ScTiPbN in P-3m1 | SCAN+rVV10 | density of states within about 0.2 eV of the Fermi level 0.452 states/eV per atom
Fe2WCSn in P4/mmm, +1% biaxial strain in the (001) plane | HSE06 | computed band gap 0.00 eV
Ba6TiO8 in Fm-3m | r²SCAN | volume 20.1 Å³ per atom
orthorhombic Fe4PtPdNi2 in Cmmm | MACE-MPA-0 (machine-learned potential) | bulk modulus 174 GPa
monoclinic K4Ge4As2SbP in Cm | PBEsol | computed smallest direct gap 0.471 eV
trigonal Zr2PdAg3Al2 in P3m1 | r²SCAN+rVV10 | formation energy -0.32 eV per atom
tetragonal LaIr2Ga2 in I4/mmm | HSE06 | bulk modulus 126 GPa
tetragonal Cr2MoCu12 in I4/m | PET-OMat-S (machine-learned potential) (remark: without LO-TO splitting) | highest zone-center phonon frequency 249 cm⁻¹
Sr4ZnCdSi4O2S12 in P-4, +3% uniaxial strain along [100] | HSE06 | volume 23.4 Å³ per atom
cubic Sc3Sn in Pm-3m, constrained to the Ti3Sn lattice | MACE-MPA-0 (machine-learned potential) | bulk modulus 151 GPa
tetragonal Ru8Ga in I4/mmm, constrained to the Co8Ga lattice | r²SCAN | computed band gap 0.00 eV
tetragonal CrCo5 in P4/mmm | MACE-MPA-0 (machine-learned potential) (remark: without LO-TO splitting) | highest zone-center phonon frequency 226 cm⁻¹